DFT results

r2SCAN predicts that an In atom (neighbours O at 2.08, 2.13, 2.17 and 2.24 Å; H at 1.89 Å; nearest metal In at 3.17 Å; 1.88 Å from the defect) at an O vacancy holding one H (charge +1; as H on metal; the missing O was bonded to 3 In; nearest metals In at 1.9 Å, In at 2.0 Å, In at 2.9 Å, In at 3.6 Å and In at 3.7 Å) in amorphous In2O3 (remark: such values missed their lab check, which had only other elements; a learned potential made the glass) has a ¹¹⁵In NMR quadrupolar coupling parameter C_Q of -62 MHz and a quadrupolar asymmetry parameter η_Q of 0.40.
r2SCAN gives an In atom (bonded to 5 O; to 6 O without the defect; 2.68 Å from the defect) at an O vacancy (charge +2; the missing O was bonded to 2 In, 1 Ga and 1 Zn; nearest metals Ga at 2.1 Å, In at 2.2 Å, In at 2.7 Å, Zn at 2.9 Å and Ga at 3.1 Å) in low-density a-InGaZnO4 model with ρ = 4.75 g·cm⁻³ (remark: such values missed their lab check, which had only other elements; a learned potential made the glass; includes a lasting rearrangement of the glass) a ¹¹⁵In NMR quadrupolar coupling parameter C_Q of 340 MHz and a quadrupolar asymmetry parameter η_Q of 0.41.
r2SCAN predicts that an In atom (bonded to 5 O; 3.63 Å from the defect) at an O vacancy holding two H (charge 0; as two H on metals; the missing O was bonded to 3 In and 1 Ga; nearest metals Ga at 1.9 Å, In at 2.2 Å, In at 2.3 Å, In at 2.5 Å and In at 3.4 Å) in indium gallium oxide (amorphous, 2 In per 1 Ga) (remark: such values missed their lab check, which had only other elements; a learned potential made the glass) has a ¹¹⁵In NMR quadrupolar coupling parameter C_Q of -189 MHz and a quadrupolar asymmetry parameter η_Q of 0.76.
HSE06 on r²SCAN geometries gives an In atom (bonded to 5 O; 3.87 Å from the defect) at an O vacancy (charge 0; the missing O was bonded to 4 In; nearest metals In at 2.2 Å, In at 2.2 Å, In at 2.4 Å, In at 2.4 Å and In at 3.1 Å) in a-InGaZnO (In:Ga:Zn = 4:2:3) (remark: such values missed their lab check, which had only other elements; a learned potential made the glass) a ¹¹⁵In NMR quadrupolar coupling parameter C_Q of 270 MHz.
HSE06 on r²SCAN geometries predicts that an In atom (bonded to 5 O; to 6 O without the defect; 2.46 Å from the defect) at interstitial H (charge +1; as a hydroxyl; nearest metals In at 2.5 Å, Ga at 2.6 Å, In at 2.7 Å, In at 2.7 Å and In at 2.8 Å) in amorphous In-Ga-Zn oxide (In:Ga:Zn = 3:1:1) (remark: such values missed their lab check, which had only other elements; a learned potential made the glass) has a ¹¹⁵In NMR quadrupolar coupling parameter C_Q of 291 MHz.
HSE06 on r²SCAN geometries predicts that an In atom (bonded to 5 O; to 6 O without the defect; 3.00 Å from the defect) at interstitial H (charge -1; as a hydroxyl; nearest metals Ga at 2.4 Å, Zn at 2.6 Å, In at 2.7 Å, Ga at 2.8 Å and In at 2.9 Å) in a-InGaZnO (In:Ga:Zn = 3:2:1) (remark: such values missed their lab check, which had only other elements; a learned potential made the glass; it may ionize in a larger cell; metals trap two of the electrons, and in HSE06 such forms are almost never as stable as charge +1) has a ¹¹⁵In NMR quadrupolar coupling parameter C_Q of -183 MHz.
r2SCAN gives an In atom (bonded to 5 O; 3.72 Å from the defect) at an O vacancy (charge +2; the missing O was bonded to 4 In; nearest metals In at 2.2 Å, In at 2.5 Å, In at 2.6 Å, In at 2.6 Å and In at 3.7 Å) in a-InGaZnO (In:Ga:Zn = 10:1:1) (remark: such values missed their lab check, which had only other elements; a learned potential made the glass) a ¹¹⁵In NMR quadrupolar coupling parameter C_Q of 224 MHz and a quadrupolar asymmetry parameter η_Q of 0.37.
LAK on r²SCAN geometries gives an In atom (bonded to 5 O; to 6 O without the defect; 2.56 Å from the defect) at interstitial H (charge -1; as a hydroxyl; nearest metals In at 2.6 Å, In at 2.6 Å, In at 2.6 Å, In at 2.8 Å and In at 3.1 Å) in indium gallium oxide (amorphous, 3 In per 1 Ga) (remark: such values missed their lab check, which had only other elements; a learned potential made the glass; it may ionize in a larger cell; metals trap two of the electrons, and in HSE06 such forms are almost never as stable as charge +1; includes a lasting rearrangement of the glass) a ¹¹⁵In NMR quadrupolar coupling parameter C_Q of -217 MHz.
r2SCAN predicts that an In atom (bonded to 6 O; 3.16 Å from the defect) at interstitial H (charge -1; as H on metal; nearest metals Zn at 1.6 Å, In at 2.1 Å, Zn at 2.6 Å, Zn at 2.7 Å and Zn at 3.1 Å) in a-InGaZnO (In:Ga:Zn = 3:1:2) (remark: such values missed their lab check, which had only other elements; a learned potential made the glass; usually not the lowest form at this charge) has a ¹¹⁵In NMR quadrupolar coupling parameter C_Q of -356 MHz and a quadrupolar asymmetry parameter η_Q of 0.21.
HSE06 on r²SCAN geometries predicts that an In atom (bonded to 5 O; 2.52 Å from the defect) at an O vacancy holding one H (charge +1; as H on metal; the missing O was bonded to 3 In; nearest metals In at 2.0 Å, In at 2.2 Å, In at 2.5 Å, Ga at 3.4 Å and In at 3.4 Å) in amorphous In-Ga oxide (In:Ga = 1:1) (remark: such values missed their lab check, which had only other elements; a learned potential made the glass) has a ¹¹⁵In NMR quadrupolar coupling parameter C_Q of 249 MHz.
LAK on r²SCAN geometries predicts that an In atom (bonded to 5 O; to 6 O without the defect; 2.47 Å from the defect) at interstitial H (charge +1; as a hydroxyl; nearest metals In at 2.5 Å, In at 2.6 Å, Zn at 2.7 Å, In at 2.8 Å and Zn at 2.8 Å) in a-InGaZnO (In:Ga:Zn = 1:1:2) (remark: such values missed their lab check, which had only other elements; a learned potential made the glass; the sign means little, as η is near 1) has a ¹¹⁵In NMR quadrupolar coupling parameter C_Q of -333 MHz.
LAK on r²SCAN geometries gives an In atom (bonded to 5 O and 1 H; to 6 O without the defect; 2.06 Å from the defect) at interstitial H (charge -1; as H on metal; nearest metals In at 1.8 Å, In at 2.1 Å, Ga at 3.3 Å, Zn at 3.4 Å and In at 3.6 Å) in a-InGaZnO (In:Ga:Zn = 2:2:1) (remark: such values missed their lab check, which had only other elements; a learned potential made the glass; usually not the lowest form at this charge) a ¹¹⁵In NMR quadrupolar coupling parameter C_Q of -134 MHz.